Simulation summary

zinc-blende CdS, +3% strain applied along the [001] axis
functional: B3LYP
theoretical band gap: 2.32 eV
experiment: unstrained CdS (sphalerite, F-43m): band gap = 2.42 eV (298 K)